TiO₂ in the rutile structure with Sc on 2 of the Ti sites and 1 O site left vacant in 16 formula units, lowest-energy arrangement identified, unstressed, P1, a ≤ b in the ideal rutile setting, single-domain constant-strain response at 0 K by r2SCAN+rVV10 with PBEsol's Born charges and ε∞ (remark: this method missed its lab check; the rutile cell can't hold a distortion that may lower it; the cell is polar, so this may be a frozen ferroelectric's response; undoped rutile TiO2 comes out much too soft) => large-signal permittivity along c over ±1 MV/cm 207, field-induced polarization at 1 MV/cm along c (stiffer field polarity) 16.81 μC cm⁻², U_stored (1 MV/cm, E ∥ c, stiffer polarity) 7.33 J/cm³, induced polarization P_ind at E = 1 MV/cm (along c, softer polarity) 19.68 μC cm⁻², volumetric energy density stored on charging to 1 MV/cm along c with the softer bias polarity 8.34 J/cm³
β-silicon nitride (space group P6₃/m), magnesium replacing silicon by r2SCAN with HSE06 band edges (remark: such peaks were too low in GaN) => peak photon energy emitted if electron capture by the -1 charge state is radiative 3.37 eV
indium phosphide, titanium interstitial defect by r2SCAN+rVV10 (remark: this charge state isn't settled) => shortest Ti–P bond length, q = +4 2.42 angstrom
H-terminated Si₀.₅Ge₀.₅(100)-(2×1) with one H per dimer atom, reaction Si-H* + TiCl4 → Si-TiCl3* + HCl (ligand exchange on a hydrogen-ended surface), periodic surface cell, 1.22 nm² by transition-state theory on r2SCAN+rVV10 (remark: not checked against measurements; one random arrangement of the alloy) => log10 of the rate in s⁻¹ per unoccupied site for gas-phase reactant at 1 Torr crossing the barrier at 100 °C -13.6, log10 of the rate in s⁻¹ per unoccupied site for gas-phase reactant at 1 Torr crossing the barrier at 200 °C -10.3, log10 of the rate in s⁻¹ per unoccupied site for gas-phase reactant at 1 Torr crossing the barrier at 300 °C -8.1, log10 of the rate in s⁻¹ per unoccupied site for gas-phase reactant at 1 Torr crossing the barrier at 400 °C -6.5, log10(k/s⁻¹) from the adsorbed state at 100 °C -7.0, log10(k/s⁻¹) from the adsorbed state at 200 °C -2.8
amorphous In-Ga-O with In:Ga = 2:1, Ga atom (with a share of the trapped electrons; neighbours O at 1.88, 1.95 and 1.98 Å; nearest metal In at 2.60 Å; 2.37 Å from the defect) at interstitial H (charge -1; as a hydroxyl; nearest metals Ga at 2.4 Å, In at 2.7 Å, In at 2.8 Å, In at 2.8 Å and In at 3.2 Å) by HSE06 ΔSCF on r2SCAN geometries (remark: not checked against measurements; a learned potential made the glass; it may ionize in a larger cell; metals trap two of the electrons, and in HSE06 such forms are almost never as stable as charge +1; without the cell's charged background, about 0.2 eV higher per unit of positive charge) => Ga 2p core-level binding energy shift relative to the Ga average in the defect-free film -0.48 eV
the reaction Al(CH3)Cl* → AlCl* + CH3* on W(110) by harmonic transition-state theory on RPBE//rev-vdW-DF2 (remark: the barrier may be far too high, as the path may not begin at the reactant's lowest pose) => log10 of the backward rate constant in site⁻¹ s⁻¹ at 300 °C and unit coverages 6.1
gaseous GeBr2I2, name: dibromodiiodogermane by PBE0-D3(BJ)//ωB97X-D3(BJ) => ionization energy without geometry relaxation 9.43 eV
wurtzite GaN with Sr on 12.5% of the cation sites and Hf on 12.5% of the cation sites, stress-free, one quasi-random Ga36Sr6Hf6N48 cell by r2SCAN+rVV10 (remark: not checked against measurements) => basal-plane static dielectric constant at fixed strain 11.45, static k value along c at fixed strain 12.87
amorphous HfO2 with 6.7 OH per nm², reaction aniline → aniline* (which only swaps a proton with the surface), 1.19 nm² cell by HSE06-D3(BJ)//r2SCAN+rVV10 (remark: r2SCAN+rVV10 missed its lab check on barriers; one patch of a glass that a learned potential made; the saddle may be that of another motion; the step only swaps a proton, and leaves the molecule whole) => E_a from the adsorbed state 1.15 eV, transition-state energy referenced to the reactants at infinite separation -0.38 eV
[Ru(C₂H₄NO₂)(H₂O)₄]²⁺ + C₂H₄NO₂⁻ = [Ru(C₂H₄NO₂)₂(H₂O)₂]⁺ + 2 H₂O (aqueous), ligand, in any protonation state: glycinate by PBE0-D3(BJ)/SMD//B3LYP-D4 with no outer waters (remark: the same calculation in ωB97M-V/SMD missed its lab check; the method's mean absolute error on like measurements is 8.8 log units) => log10 of the stability constant at 25 °C 23.9
gaseous toluene, C atom (bonded to H and 2 C; the 3rd highest in binding energy of 3 such; one of 2 alike), single molecule in vacuum by PBEsol ΔSCF on r2SCAN+rVV10 geometries => C 1s ionization potential (IP, relative to vacuum, aligned to one experimental line) 290.12 eV, C 1s CLS relative to C coordinated to 4 H in an isolated CH₄ molecule -0.72 eV
gaseous SnH3Et, name: ethyltrihydridotin by ωB97M-V//ωB97X-D3(BJ) (remark: the ion is at best metastable) => H 1s weight in the excess-electron MO of the relaxed anion 41 %, Sn 5p weight in the excess-electron MO of the relaxed anion 36 %, Sn 5s weight in the excess-electron MO of the relaxed anion 15 %, fraction of the excess-electron orbital not spanned by the occupied free-atom shells at the anion equilibrium geometry 8 %, r_rms (added-electron orbital, anion at its optimized geometry) 2.3 angstrom
the gas-phase dissociation MgCl(OEt) → Mg(OEt) + Cl by B2GP-PLYP-D3(BJ)//ωB97X-D3(BJ) (remark: not checked against measurements) => bond dissociation energy (BDE) at 0 K 4.72 eV
the reaction RhCl(PF3)* → RhCl* + PF3* on Rh(111) precovered with 4.0 CO per nm², 1.01 nm² cell by r2SCAN+rVV10//rev-vdW-DF2 (remark: the same calculation in rev-vdW-DF2 missed its lab check on clean surfaces' barriers; the slab's lower magnetic state isn't used) => activation barrier relative to the adsorbed reactant 0.52 eV, reverse barrier height, E_b,rev, from products at infinite separation on the surface 0.59 eV, transition-state destabilization relative to the clean surface, both energies referenced to the gas (positive = less stable) 0.18 eV
Hf₀.₅Zr₀.₅O₂:C (Pca2₁, C on 6.25% of cation sites), cell and ions relaxed to zero stress, single Hf₁₅Zr₁₅C₂O₆₄ SQS cell, single-domain state, 1 along the long axis, 3 along P measured from the fluorite phase by r2SCAN+rVV10 => clamped-ion piezoelectric constant e33 0.56 C m⁻², e33 − e33^(0), with e33^(0) the clamped-ion term -1.34 C m⁻², C33 at fixed internal atomic coordinates 455 GPa
gallium nitride (space group P6₃mc), (101̄0) IDB*, 2% biaxial compressive strain in the plane by r2SCAN => normal displacement across the fault (positive for expansion) 0.055 angstrom